A surface N atom (bonded to 2 Si, and to Hf of the adsorbate; 1.5 Å below the adsorbate-free surface's top heavy atom) beside the adsorbed product of the step N-HfCl3* + NH3 → N-HfCl2(NH2)* + HCl (earlier: HfCl4 binds at N-H and loses Cl as HCl) on NH$_2$- and NH-covered beta-phase Si$_3$N$_4$(0001) (6.0 and 6.0 per nm², respectively) (surface coverage 0.67 nm⁻²) was studied in r²SCAN+rVV10 (remark: the product may have lower forms), where its N–Si bond length equals 1.70 Å and its length of the N-Hf bond to the adsorbed species equals 2.11 Å. low-density amorphous InGaZnO$_4$ (4.75 g/cm³) containing one interstitial N$_2$ molecule (site beside a cavity, molecular N$_2$ when q = 0, metal-bonded through only one N, N–Zn bond length 2.35 Å, n-type limit with E$_F$ at the CBM, vs. N$_2$ gas) was studied in HISS (remark: a learned potential made the glass; not checked against measurements; without dispersion; one site in one model), where its E$_f$ (q = 0) equals -0.11 eV. A surface Si atom (bonded to 4 Ni and Si, and to Si of the adsorbate; 0.1 Å above the adsorbate-free surface's top heavy atom) beside intact adsorbed SiH2Cl2 on bare NiSi(010), in the setting Pnma, whose b is the shortest axis (coverage 0.89 per nm²) was studied in RPBE ΔSCF on r²SCAN+rVV10 geometries (remark: its lab check passed, but had no case like this; the thin slab distorts; the surface is metastable, as it has a lower form; at best metastable, as a reacted form is lower), where its Si 2p3/2 binding energy (referenced to the Fermi level, calibrated to one measured line) equals 99.28 eV and its silicon 2p3/2 core-electron binding energy shift (ΔCEBE) from the same level in the substrate equals -0.40 eV. Within HSE06 on r²SCAN geometries, an O atom (bonded to 2 In, 1 Ga and 1 Zn; 3.86 Å from the defect) at an O vacancy (charge +2; the missing O was bonded to 1 In and 2 Ga; nearest metals Ga at 2.0 Å, In at 2.4 Å, Ga at 2.6 Å, Zn at 2.6 Å and In at 3.2 Å) in amorphous mixed oxide of indium, gallium and zinc in the atomic proportions 1:2:1 (remark: such values missed their lab check; a learned potential made the glass; includes a lasting rearrangement of the glass) is found to have a ¹⁷O C_Q of -1.70 MHz. Within LDA, a 5-layer stack of H-MoTe2 in AbA CaC AbA CaC AbA stacking (stacking notation starts at the bottom, capitals mark anions) (remark: not checked against measurements) is found to have a lattice parameter fixed to that of the isolated monolayer of 3.465 Å, a dipole potential step (upper vacuum relative to lower vacuum) of 0.0 mV and an out-of-plane polarization P_2D (positive upward) of 0.000 pC/m. Mo(cyclo[CCHCHCHCHCH]) adsorbed on Mo/Si-terminated tetragonal MoSi2(110) was studied in rev-vdW-DF2, where its shortest Mo–Si bond length between adsorbate and surface equals 2.40 Å, its shortest bond from adsorbate Mo to surface Mo equals 2.62 Å, its shortest C–Mo bond length between adsorbate and surface equals 2.21 Å, its longest Mo-C bond length in the adsorbate equals 2.40 Å and its maximum C-C bond length within the adsorbate equals 1.45 Å. the vapor-phase conversion of IrCl₃ into IrH(SiH₃)Cl₃ via SiH₄ oxidative addition was studied in PW6B95-D3(BJ)//ωB97X-D3(BJ) (remark: the same calculation in ωB97M-V missed its lab check on activation energies; spin-contaminated; a lower saddle may exist; strong spin-orbit coupling is left out), where its TS enthalpy at 298 K relative to separated reactants (singlet pathway, step 2 of 2) equals -87.0 kJ/mol. Within r2SCAN, wurtzite GaN with Sc on 33.3% of the cation sites ((0001) film at -3% biaxial strain, one quasi-random Ga32Sc16N48 cell) (remark: not checked against measurements) is found to have a lattice parameter a of 3.205 Å and a unit-cell dimension along the c axis of 5.357 Å. the aminated m-HfO$_2$(001) surface with 3.8 bridging NH$_2$ and 3.8 bridging OH groups per nm², following uptake of 1.9 HF molecules per nm² (1.05 nm² surface cell) was studied in r²SCAN+rVV10 (remark: a rebuilt layer, which a real surface needn't reach; from a provisional projection; the starting surface has a lower form), where its mean ICOHP of the intact back bonds to N, O before the modification (surface Hf bonded to 1 F of the added atoms) equals -4.70 eV and its mean ICOHP of the intact back bonds to N, O after the modification (surface Hf bonded to 1 F of the added atoms) equals -4.57 eV. Within r²SCAN+rVV10, the band of the rock of CH3 bonded to Si (mixed with the symmetric Si-O stretch of O bonded to two Si; the 2nd highest in wavenumber of 3 such; 2 modes per cell) at the reacting site after the step O-H* + O-SiMe2(NMe2)* → (O)2SiMe2* + HNMe2 (earlier: SiMe2(NMe2)2 binds at O-H and loses NMe2 as HNMe2) on amorphous SiO2 with 4.1 OH per nm² (1.5 nm² cell) (remark: one small patch, and a learned potential made the glass; the product may have lower forms) is found to have a band composition (share of the assigned motion) of 51 %. Within ωB97M-V//ωB97X-D3(BJ), the gas-phase dissociative ionization e⁻ + BEt2Cl → BEtCl⁺ + C2H5 + 2 e⁻ (remark: not checked against measurements) is found to have a thermochemical threshold E$_{th}$(0 K) of 10.83 eV. SiH$_3$Cl adsorbate on a hydroxylated monoclinic ZrO$_2$(-111) surface with a bridging OH coverage of 4.5 per nm² (not dissociated, surface concentration 0.75E14 cm-2) was studied in r²SCAN+rVV10 (remark: a bond of the surface opens), where its Bader net charge on the adsorbed molecule or its fragments equals 0.16 e and its adsorption-induced vacuum level shift equals 0.55 eV. The reaction Cl(g) → Cl(surface) on RuAl(110) slab, initially bare, with Cl surface coverage of 1.0 atoms per square nanometre (1.00 nm² surface cell) was studied in r²SCAN+rVV10 (remark: this method missed its lab check; r2SCAN+rVV10's magnetism here may be an artefact), where its mean energy change of the reaction on going from zero to this coverage equals -3.79 eV. Within HSE06 (partly with r²SCAN force constants) + T-matrix and Boltzmann transport, C on B's site in BN in F-43m (charge +1, no free-carrier scattering, 1e20 defects/cm³) (remark: the same calculation in r2SCAN missed its lab check on dopants that give free carriers; the defect's scattering is probably a little low) is found to have a lattice contribution to thermal conductivity at room temperature including boundary scattering with L$_b$ = 20 nm of 67.8 W/m·K, a lattice contribution to thermal conductivity at room temperature including boundary scattering with L$_b$ = 100 nm of 215 W/m·K and a lattice contribution to thermal conductivity at room temperature including boundary scattering with L$_b$ = 1000 nm of 540 W/m·K. H_i in a-Ga-Zn-O (Ga:Zn = 2:1) (168-atom supercell, sample 5) was studied in HSE06 (remark: a learned potential made the glass; the activation energy is too high, to judge by measurements), where its migration energy for long-range transport measured from the global-minimum site, charge state +1 equals 1.13 eV. BuOH adsorbed on amorphous Si2N2O with 1.7 NH2, 3.4 OH and 3.4 NH per nm² (not dissociated, surface concentration 0.85E14 cm-2) was studied in r²SCAN+rVV10 (remark: one small patch, and a learned potential made the glass; the surface is metastable, as it has a lower form), where its Bader net charge on the adsorbed molecule or its fragments equals 0.01 e and its adsorption-induced vacuum level shift equals -0.25 eV. V on Mo's site at the 1/2⟨111⟩ edge dislocation in Mo in Im-3m (b = 1/2⟨111⟩, line direction ⟨112⟩, slip plane (110), defect spacing of 7.7 Å along the line) was studied in RPBE on PBEsol geometries (remark: the same calculation in r2SCAN missed its lab check in other metals), where its E$_b$ to the dislocation, positive if attractive equals 0.25 eV. the reaction CHCHCHC* → CHCHCC* + H* on Si-terminated CoSi2(111) was studied in rev-vdW-DF2 (remark: this method missed its lab check), where its E$_a$ from the adsorbed reactant equals 1.52 eV. Within CCSD(T)//PBE0-D3(BJ), the gas-phase reaction In(NEtMe)3 → InH(NEtMe)2 + MeN=CHMe (remark: not checked against measurements) is found to have a ΔH$_{rxn}$ at 298 K of 69.8 kJ/mol. Within r²SCAN with spin–orbit coupling, La$_2$Ni$_5$C$_3$ in P4/mbm (geometry optimized at the r²SCAN level) is found to have a ballistic-limit conductance per cross-sectional area, current crossing the (001) plane of 0.0877 ×10¹⁵ S/m², a ballistic-limit conductance per cross-sectional area, current crossing the (100) plane of 0.0864 ×10¹⁵ S/m², a ballistic-limit conductance per cross-sectional area, current crossing the (110) plane of 0.0812 ×10¹⁵ S/m², a ballistic-limit conductance per cross-sectional area, current crossing the (101) plane of 0.0902 ×10¹⁵ S/m² and a ballistic-limit conductance per cross-sectional area, current crossing the (111) plane of 0.0903 ×10¹⁵ S/m². the first intermediate in the aqueous cleavage of the Si-N bond of Si(OH)2-NH in the ring Si(OH)2NH(SiH2NH)2 (a cluster model of silicon nitride) by HF with H3O⁺ (3 further explicit waters, etchant at 1 mol/L, its parts already together, associative path; at this point: adduct) was studied in ωB97M-V/SMD//B3LYP-D4, where its Wiberg bond index of the Si–N bond to the leaving group equals 0.42, its partial charge on the central Si from IAO population analysis equals 1.85 e, its leaving N atom charge (IAO) equals -0.95 e and its Wiberg index of the Si–F bond just formed equals 0.51. Within r2SCAN, an ordered alloy with Ge on 1 of 32 Si sites in Si in Fd-3m (electrically neutral I-43m cell of Si$_{31}$Ge, shear loading along [11-2] on (111), fully relaxed apart from the imposed shear) is found to have a Si-Ge bond length (most elongated bond of this type) under a shear strain of 17.5% of 2.433 Å, a Si-Ge bond length (most elongated bond of this type) under a shear strain of 21% of 2.439 Å, a Si-Ge bond length (most elongated bond of this type) under a shear strain of 24.5% of 2.446 Å, a Si-Ge bond length (most elongated bond of this type) under a shear strain of 28% of 2.455 Å, a Si-Ge bond length (most elongated bond of this type) under a shear strain of 31.5% of 2.464 Å and a Si-Ge bond length (most elongated bond of this type) under a shear strain of 33.2% of 2.469 Å. Within HSE06, an iridium substitutional on indium in InP (net magnetization 1 μB (q = +1), 2 μB (q = 0)) (remark: the spin is unsure; such values missed their lab check) is found to have a FWHM at 0 K of the luminescence from electron capture by a centre of charge +1 of 0.13 eV and an emission bandwidth at 0 K for hole capture by a center of charge 0 of 0.13 eV. Within optB88-vdW//rev-vdW-DF2, the decomposition of surface-bound NHN to surface-bound NH and nitrogen adatom on Ru(0001) (remark: the same calculation in rev-vdW-DF2 missed its lab check) is found to have an E$_a$ from the adsorbed reactant of 0.65 eV. Within ωB97M-V/C-PCM//B3LYP-D4, H$_3$O⁺-assisted Si–N bond scission by HF in water at a corner Si(OH)-NH unit of the silicon nitride cage cluster Si$_4$(NH)$_6$ with its remaining corners capped by H (associative mechanism, not the lowest pathway located, 3 additional explicit waters, preformed etchant complex at 1 mol/L) (remark: this method missed its lab check; ωB97M-V's Si-N barriers are far below those from measured etch rates) is found to have a largest free energy barrier at 25 °C measured from the reactants or any preceding minimum of 18.0 kJ/mol. the gas-phase reaction [Al(OiPr)3]2 → 2 Al(OiPr)3 was studied in a collision-limit estimate on ωB97M(2)//PBE0-D3(BJ) (remark: not checked against measurements), where its log10(k∞,max/s⁻¹) at 200 °C equals -10.5, its log10(k∞,max/s⁻¹) at 300 °C equals -5.1 and its log10(k∞,max/s⁻¹) at 400 °C equals -1.4. the gas-phase DEA reaction AlCl(NCO) + e⁻ → Al(NCO)⁻ + Cl was studied in B2GP-PLYP-D3(BJ)//ωB97X-D3(BJ) (remark: not checked against measurements), where its thermochemical threshold E$_{th}$(0 K) equals 2.87 eV. Within optB88-vdW//rev-vdW-DF2, a ZrAl$_3$(103) slab in I4/mmm (outer planes as cut: Al/Zr/Al/Zr at depths of 0.0/0.4/0.8/1.3 Å, axes: 4.0 × 4.0 × 17.3 Å) (remark: not checked against measurements) is found to have a work function φ of 4.1 eV. In the lab, ZrAl3 (phase not stated) shows a work function of 3.31 eV (1400 K, approximate). H2 adsorbed on a full inhibitor layer of bis(dimethylamino)dimethylsilane (bound by SiMe2(NMe2)2 + H* → SiC4H12N* + C2H7N; 3.1 per nm²) on amorphous Ta2O5 with 4.7 OH per nm² (1.27 nm² cell, gas at 10 Pa) was studied in transition-state theory on ωB97M-V//r²SCAN+rVV10 (remark: r2SCAN+rVV10 missed its lab check on layers' densities and losses; one patch of a glass that a learned potential made; the slab has a lower form), where its log10 of the equilibrium fractional coverage by the intact molecule at 250 °C, ignoring reactions equals -6.6. the reaction CH3CC* + O* → CH2CC* + OH* on W(110) was studied in rev-vdW-DF2, where its C-H bond length in the transition state (breaking bond) equals 1.50 Å, its r(H···O) of the newly forming bond in the transition structure equals 1.18 Å, its magnitude of the TS imaginary frequency with the slab atoms held fixed equals 1206 cm-1, its q$_{Bader}$(ads) at the TS equals -2.26 e and its zero-point energy correction to the forward activation energy equals -0.15 eV. an isolated Ni atom on a single WS$_2$ layer (without surface reaction) was studied in PBEsol (remark: the same calculation in r2SCAN+rVV10 missed its lab check), where its adsorption energy relative to the isolated gas-phase atom (positive = exothermic) equals 3.80 eV. An O atom (bonded to 2 In and 2 Zn; 3.35 Å from the defect) at an O vacancy holding one H (charge +1; as H on metal; the missing O was bonded to 1 In and 3 Zn; nearest metals Zn at 1.9 Å, In at 2.1 Å, Zn at 2.3 Å, Zn at 2.8 Å and Zn at 3.2 Å) in non-crystalline In-Zn oxide of metal composition In:Zn = 1:3 was studied in r2SCAN (remark: such values missed their lab check; a learned potential made the glass), where its ¹⁷O C_Q equals 3.07 MHz and its electric field gradient asymmetry parameter equals 0.19.